Computed values

Crystal & Space group & Case & Theory & Result \\
\hline
La5IrGa2 & Pbam & (010) surface, 6.0 Å film & r²SCAN & ⟨d_NN⟩ 2.924 Å; slab thickness d between the centres of the outermost atoms 4.717 Å; minimum atomic pair distance r_min 2.683 Å \\
orthorhombic NiDy2BaO5 & Immm, orthorhombic & - & HSE & largest on-site spin moment 4.933 μB \\
HfTaNbC3 & P4mm & - & r²SCAN & lattice parameter along the a axis 3.201 Å; lattice parameter c 13.56 Å \\
γ-MoC & P-6m2, hexagonal & - & r²SCAN & volume per atom 10.3 Å^3/atom \\